Simulation summary

formula	space group	case	method	remark	EA [eV]
SrAu2SiSe4	I222, No. 23	(100) surface, 16.4 Å thick film	HISS	-	3.70
LiSnBr3	-	neutral vacant Li site in a sheet, supercell of 20 atoms	HSE06 hybrid DFT	doubtful	5.82